Be3MgO4 (Cm, monoclinic), (010) surface, 4.3 Å film by PBE => surface energy γ 0.98 J/m2
As3BIn2 (P3m1, trigonal), (11-20) surface, 8.1 Å film by PBEsol => calculated energy gap 0.58 eV